DFT results

r2SCAN with HSE06's shift run on a-Te-Ge-Se (31 at.% Ge and 19 at.% Se, balance Te) (remark: a learned potential made the glass) finished: optical constant n at 1550 nm = 3.776
r2SCAN with HSE06's shift run on a-Te-As-Se (5 at.% As and 5 at.% Se, balance Te) (remark: a learned potential made the glass) finished: optical constant n at 1550 nm = 4.939
r2SCAN with HSE06's shift run on a-Se-As-Te (33 at.% As and 30 at.% Te, balance Se) (remark: a learned potential made the glass) finished: optical constant n at 1550 nm = 3.500
r2SCAN with HSE06's shift run on a-Te-Si-Sb (26 at.% Si and 5 at.% Sb, balance Te) (remark: a learned potential made the glass) finished: optical constant n at 1550 nm = 3.169
r2SCAN with HSE06's shift run on a-Te-Se-Si-Ge (36 at.% Se, 14 at.% Si and 5 at.% Ge, balance Te) (remark: a learned potential made the glass) finished: optical constant n at 1550 nm = 3.262
r2SCAN with HSE06's shift run on a-Sb-Se-Te-Ge (27 at.% Se, 25 at.% Te and 13 at.% Ge, balance Sb) (remark: a learned potential made the glass) finished: optical constant n at 1550 nm = 4.337
r2SCAN with HSE06's shift run on a-Se-Sb-Si-In (35 at.% Sb, 14 at.% Si and 7 at.% In, balance Se) (remark: a learned potential made the glass) finished: optical constant n at 1550 nm = 3.914
r2SCAN with HSE06's shift run on a-Se-Ge-Sb (43 at.% Ge and 7 at.% Sb, balance Se) (remark: a learned potential made the glass) finished: optical constant n at 1550 nm = 3.380
r2SCAN with HSE06's shift run on amorphous Ge32Te43Se25 (remark: a learned potential made the glass) finished: optical constant n at 1550 nm = 3.593
r2SCAN with HSE06's shift run on a-Te-S-Si (31 at.% S and 19 at.% Si, balance Te) (remark: a learned potential made the glass) finished: optical constant n at 1550 nm = 3.116
r2SCAN with HSE06's shift run on a-Se-Sb-Ge (25 at.% Sb and 15 at.% Ge, balance Se) (remark: a learned potential made the glass) finished: optical constant n at 1550 nm = 3.013
r2SCAN with HSE06's shift run on a-Se-Te-Ge (47 at.% Te and 5 at.% Ge, balance Se) (remark: a learned potential made the glass) finished: optical constant n at 1550 nm = 4.054